Simulation summary

Q: What does r2SCAN+rVV10 give for hexagonal NiSb (0001) covered by trigonal Ni₂In₃ (0001)?
A: The shortest distance across is 2.46 Å and the contact potential is -0.265 eV.